PET-MAD-S 1.6+D3(BJ) (machine-learned potential) run on ordered Zr₀.₂₅Ti₀.₇₅F₂ (R3m) finished: formation enthalpy = -3.11 eV atom⁻¹
HSE06 run on Sr₃PbS₄ (Pmmm), on the lattice of Sr3PbSe4 finished: calculated bandgap = 2.93 eV
SCAN run on Ta2Nb2GeSi (P4mm) finished: D(E) averaged from about 0.2 eV below to about 0.2 eV above EF = 0.481 states/eV per atom
TM run on VPt (P4/mmm) finished: D(E) averaged from about 0.4 eV below to about 0.4 eV above EF = 0.799 states/eV per atom
r2SCAN run on rhombohedral aluminum carbide, -3% biaxial strain in the (10-10) plane finished: a = 3.351 Å, c = 24.18 Å, calculated density = 3.125 g/cm3, average distance from each atom to its closest neighbor = 1.923 Å, shortest center-to-vertex distance in the C coordination polyhedron = 1.870 Å, longest C bond length in the first coordination shell = 2.202 Å; vs experimental value: unstrained Al4C3 (D71, R-3m): a = 3.33, c = 24.94 Å; unstrained Al4C3 (R-3m): density 2.99 g/cm³ (theoretical density)
PBEsol run on Pd₇Pb (I4/mmm) finished: volume per atom = 15.5 Å³/atom
r2SCAN run on Hf₂SnS₄Se₂ (Cm) (remark: doubtful: it includes the strain energy of another functional's geometry) finished: formation enthalpy = -1.28 eV atom⁻¹
PBEsol run on ordered In₀.₅Ga₀.₅P₀.₂₅As₀.₇₅ (P3m1) finished: formation enthalpy = -0.21 eV atom⁻¹
HSE06 run on TcPd₂PtO₆ (Cmmm) finished: volume per atom = 11.0 Å³/atom
PET-OMAD-S (machine-learned potential) run on ordered Mg₀.₂Zn₀.₈Te₀.₄Se₀.₆ (Cm) (remark: without LO-TO splitting) finished: maximum zone-center phonon frequency (no LO-TO splitting) = 293 cm-1
LDA (VWN) run on L10 MnPd (P4/mmm), -2.25% uniaxial strain along [110] finished: D(E) averaged from about 0.4 eV below to about 0.4 eV above EF = 0.629 states/eV per atom, largest atomic spin magnetic moment = 3.789 μB; vs experimental value: unstrained MnPd (CuAuI type, P4/mmm): ordered moment 4.4 μB (for Mn, 298 K, neutron diffraction)
PET-OMat-S (machine-learned potential) run on diyttrium carbide (P3̄m1) finished: formation enthalpy = -0.33 eV atom⁻¹
r2SCAN run on Ag₂AlBS₄ (I4̄), -1.5% biaxial strain in the (001) plane finished: strain component in the direction normal to (001) = 2.106 %
BEEF-vdW run on Ta2V3Fe (R-3m) finished: formation enthalpy = -0.19 eV atom⁻¹
LDA+U run on HfTiS4 (P-3m1), +1.2% biaxial strain in the (0001) plane finished: calculated bandgap = 0.43 eV
PBEsol run on AuIn3Sb2Te2 (P-4m2) (remark: without LO-TO splitting) finished: maximum zone-center phonon frequency (no LO-TO splitting) = 176 cm-1
r2SCAN run on Ti2Si (P4/nmm) finished: product of resistivity and electron mean free path along the c direction = 21.70 10⁻¹⁶ Ω m², structural energy difference relative to the P6̄2m form = 60.47 meV atom⁻¹
HSE06+D3 run on AgNCO (P2₁/m), -4.5% uniaxial strain along [100], other dimensions held finished: calculated minimum direct band gap = 4.683 eV
r2SCAN run on PbSnSSe (R3m) finished: volume per atom = 27.0 Å³/atom
PBEsol run on Si₂CGe (Fmm2) finished: D(E) averaged from about 0.2 eV below to about 0.2 eV above EF = 0.076 states/eV per atom
PBEsol run on Ta₂TiSiC₄ (P3m1) finished: bulk modulus B0 = 201 GPa
HSE06 run on Lu4Se3S3 (Pmc21) finished: calculated density = 7.737 g/cm3, average distance from each atom to its closest neighbor = 2.740 Å, a = 3.857 Å, lattice parameter b = 15.78 Å, c = 7.286 Å, average first-shell bond length around the Lu site = 2.871 Å
PBEsol run on Ti₂Zn₃Ga (Pmm2) finished: volume per atom = 14.7 Å³/atom
LDA run on ordered Mg₀.₇₅Hg₀.₂₅O (C2/m) finished: volume per atom = 10.4 Å³/atom
SevenNet-l3i5 (machine-learned potential) run on LaYCo₂Ge₂Si₄ (Amm2) finished: lowest optical phonon frequency at Γ (imaginary shown as negative) = 71.95 cm-1
LDA run on HfNbNiSi3 (Amm2) finished: volume per atom = 14.8 Å³/atom
r²SCAN+rVV10 run on Al2Se3 (R-3m) finished: formation enthalpy = -0.92 eV atom⁻¹; vs experimental value: Al2Se3 (hexagonal): formation enthalpy -567 kJ/mol (298.15 K)
RPA@r²SCAN run on CaSnTe₂ (P4/mmm) (remark: doubtful: it includes the strain energy of another functional's geometry) finished: mixing energy relative to SnTe and CaTe in the Fm3̄m structure = 9.400 meV atom⁻¹
r2SCAN run on CsRbAuF₆ (Cm) (remark: doubtful: two programs disagree under PBEsol) finished: c = 4.919 Å, longest Rb bond length in the first coordination shell = 3.144 Å
optB88-vdW run on TaRh2Al3 (P4/mmm) finished: D(E) averaged from about 0.4 eV below to about 0.4 eV above EF = 0.367 states/eV per atom
PET-MAD-S 1.6 (machine-learned potential) run on ordered V₂Si₀.₅Sn₀.₅C (P6̄m2) finished: bulk modulus B0 = 172 GPa
PBEsol run on Mg2Pd3As (R-3m) finished: bulk modulus B0 = 124 GPa